DFT results

optB88-vdW//rev-vdW-DF2 predicts that (CH3)2NNH2 adsorbed on Ni(111) (remark: the same calculation in rev-vdW-DF2 missed its lab check on binding energies) has a harmonic free energy of adsorption at 10 Pa (200 °C) of -0.10 eV, a harmonic free energy of adsorption at 10 Pa (300 °C) of 0.18 eV and a harmonic free energy of adsorption at 10 Pa (400 °C) of 0.44 eV.
r2SCAN+rVV10//rev-vdW-DF2 gives SiF(CH3)3 adsorbed on Ru(0001) (remark: the same calculation in rev-vdW-DF2 missed its lab check on binding energies) a harmonic free energy of adsorption at 10 Pa (200 °C) of 0.50 eV, a harmonic free energy of adsorption at 10 Pa (300 °C) of 0.73 eV and a harmonic free energy of adsorption at 10 Pa (400 °C) of 0.95 eV.
RPBE//rev-vdW-DF2 predicts that AlCl adsorbed on the Co (0001) facet (remark: the same calculation in rev-vdW-DF2 missed its lab check on binding energies) has a harmonic free energy of adsorption at 10 Pa (200 °C) of -1.10 eV, a harmonic free energy of adsorption at 10 Pa (300 °C) of -0.87 eV and a harmonic free energy of adsorption at 10 Pa (400 °C) of -0.65 eV.
r2SCAN+rVV10//rev-vdW-DF2 predicts that the SiH$_4$ adsorbate on the Si termination of TiSi(210) (axis convention b < c < a) (remark: the same calculation in rev-vdW-DF2 missed its lab check on binding energies) has a harmonic free energy of adsorption at 10 Pa (200 °C) of -0.01 eV, a harmonic free energy of adsorption at 10 Pa (300 °C) of 0.23 eV and a harmonic free energy of adsorption at 10 Pa (400 °C) of 0.47 eV.